First-principles data

Formula & System & Theory & Remark & ε(+6/+5) relative to the valence band maximum of bixbyite In$_{2}$O$_{3}$ [eV] \\
\hline
C on O's site near the interface of amorphous Al2O3 on bixbyite In2O3(001) & 6.2 Å into the bixbyite In2O3 from interface 1 & r²SCAN & one site in one model; one charge is only metastable; the defect moves or rebonds away from this site; includes a wider rearrangement of the stack; an unsure charge correction; its depth differs with its charge; the same calculation in HSE06 missed its lab check & 2.03 \\